First-principles data

[TASK] near-interfacial V_O center in the SiO2 (amorphous)/β-Ga2O3(-201) stack, β-Ga2O3, d = 1.0 Å from interface 1 (remark: one site in one model; a metastable level in HSE06; the same calculation in HSE06 missed its lab check): (+1/0) charge transition level above the VBM of β-Ga2O3 = 1.53 eV
[HISS] V_O+NH defect near the interface of a-Al2O3 on β-Ga2O3(-201), within non-crystalline Al2O3, 1.1 Å from interface no. 1 (remark: one site in one model; a metastable level in HSE06; the passivant doesn't stay bonded at the defect; includes a wider rearrangement of the stack; its depth differs with its charge; the same calculation in HSE06 missed its lab check): (+6/+5) charge transition level above the VBM of β-Ga2O3 = 1.19 eV, (+5/+4) charge transition level above the VBM of β-Ga2O3 = 1.64 eV, (+3/+2) charge transition level above the VBM of β-Ga2O3 = 2.70 eV